r2SCAN+U predicts that CuNa₂P₂O₇ (C2/c) has a formation energy of -2.26 eV per atom.
r2SCAN meta-GGA gives PdAl4Si (R-3m) a resistivity at 300 K of a square wire 8 nm wide in r2SCAN, with any correction for spin-orbit coupling of 22.1 μΩ cm, a Drude lifetime of the electrons at 300 K in r2SCAN, with any correction for spin-orbit coupling of 9.3 fs, a phonon-limited resistivity at 77 K by Ziman's formula in r2SCAN, with any correction for spin-orbit coupling of 2.03 μΩ cm, a plasma energy in r2SCAN, with any correction for spin-orbit coupling of 6.01 eV, a rise of the phonon-limited resistivity with temperature at 300 K of 0.381 % per K and a ratio of the highest to the lowest resistivity by direction in r2SCAN, with any correction for spin-orbit coupling of 2.57.
HSE06 hybrid DFT gives RuSi₂ (Cmce) a calculated least direct gap of 1.14 eV.
r2SCAN meta-GGA predicts that a (312̄) slab of ordered Mg₀.₈Zn₀.₂O (C2/m) has an ionization energy of 5.20 eV.
r2SCAN meta-GGA gives a (101̄0) slab of D019 InNi₃ a work function of 4.38 eV.
r2SCAN meta-GGA gives Rb2AgNbSe4 (Fddd) a density of 4.32 g/cm³, an energy above competing phases of -24 meV/atom and a cohesive energy of 3.72 eV/atom.
r2SCAN meta-GGA predicts that Ag2HgSiSe4 (I-42m) has a volume of 25.9 Å³ per atom.
Boltzmann equation in r2SCAN predicts that BaRh2Si9 (C2/c) has a share of the lattice thermal conductivity that is tunnelling between modes at 300 K by the Boltzmann equation in r2SCAN of 3.42 %, a ratio of the best direction's lattice thermal conductivity to the worst's at 300 K by the Boltzmann equation in r2SCAN of 1.91, a lattice thermal conductivity in its worst direction at 300 K by the Boltzmann equation in r2SCAN of 3.78 W/(m K), a mean width of the phonons, as a share of their frequency, in r2SCAN at 300 K of 0.8 % and a mean lattice thermal conductivity at 300 K by the Boltzmann equation in r2SCAN of 5.76 W/(m K).
HSE06 hybrid DFT gives Nb₃N₂ (Immm) (temperature: 100) a share of the heat-carrying phonons' scattering that is by four-phonon collisions at 100 K by the Boltzmann equation in HSE06 of 7.5 % and a free path beyond which half of the heat is carried at 100 K by the Boltzmann equation in HSE06 of 254.8 nm.
r2SCAN meta-GGA predicts that Cu2B2Se3S (C2) has a shear modulus of 57 GPa and a Young's modulus of 144 GPa.
DFT-LDA gives ordered Hf₀.₅Ti₀.₅O₂ (P2₁2₁2) (compare: mixture) a calculated band gap in LDA of 2.78 eV. As measured, Hf0.5Ti0.5O2 (orthorhombic, Pbcn) has an optical gap of 3.42 eV (nanostructure, nanocrystalline sputtered film, allowed indirect transition, optical transmission).
DFT (PBEsol) predicts that Sc2CoIn (P4/mmm) has a density of 6.01 g/cm³, an energy above competing phases of 9 meV/atom and a states at Fermi level of 0.46 per eV per atom.
HSE06 hybrid DFT gives Al₂BeS₄ (I4̄) a calculated band gap of 3.93 eV.
r2SCAN+rVV10 predicts that perovskite barium stannate has a lattice thermal conductivity in its best direction at 300 K by the Boltzmann equation in r2SCAN of 9.09 W/(m K).
HSE06 hybrid DFT predicts that Ga₂Mg₃S₆ (R3) has a calculated least direct gap of 3.21 eV.
r2SCAN meta-GGA predicts that InN (F-43m) has a bulk modulus of 139 GPa. Measurements on InN (wurtzite, P63mc) find a bulk modulus of 139 GPa (from measured elastic constants).